Task: estimate the DFT-r2SCAN result for Rh in solid solution in tungsten silicide [No. 139] (chemical potentials bounded by the elemental phases or spontaneous vacancy formation, competing compounds not considered) (remark: this method missed its lab check; may not be converged with the cell's size; this route is in doubt).
Answer: equilibrium activation energy for diffusion by the W vacancy mechanism, relative to its most stable site (W-rich limit) 9.85 eV, equilibrium activation energy for diffusion by the Si vacancy mechanism, relative to its most stable site (W-rich limit) 3.06 eV, equilibrium activation energy for diffusion by the W vacancy mechanism, relative to its most stable site (Si-rich limit) 8.91 eV and equilibrium activation energy for diffusion by the Si vacancy mechanism, relative to its most stable site (Si-rich limit) 4.93 eV

Q: What does optB86b-vdW on r2SCAN geometries give for Ca in solid solution in tungsten hemicarbide [No. 162] (chemical potentials bounded by the elemental phases or spontaneous vacancy formation, competing compounds not considered) (remark: the same calculation in r2SCAN missed its lab check)?
A: The equilibrium activation energy for diffusion by the W vacancy mechanism, relative to its most stable site (W-rich limit) is 4.67 eV and the equilibrium activation energy for diffusion by the W vacancy mechanism, relative to its most stable site (C-rich limit) is 4.59 eV.